Computed values

SiOC(CH₃)(CHC(CH₃)(O)) on the Si-terminated NiSi₂(111) surface by rev-vdW-DF2 -> length of the O–Si bond in the adsorbed state 1.67 Å